DFT results

According to r²SCAN+rVV10, a C atom (in C2H5; bonded to 3 H and C) of the adsorbed product of the step ZnEt2 → ZnEt* + Et* on Ag(111) (clean surface) (coverage 0.87 per nm²) (remark: the product may have lower forms) has a shortest bond length C-H of 1.09 Å, a longest bond length C-H of 1.10 Å, a bond length C-C of 1.52 Å and a height above the adsorbate-free surface's top heavy atom of 3.0 Å.

At the r²SCAN+rVV10 level, a C atom (bonded to 3 H and Si; one of 2 alike) of intact adsorbed SiMe2(NMe2)2 on Pd(111) (clean surface) (coverage 0.95 per nm²) shows a shortest bond length C-H of 1.09 Å, a longest bond length C-H of 1.10 Å, a bond length C-Si of 1.85 Å and a height above the adsorbate-free surface's top heavy atom of 3.1 Å.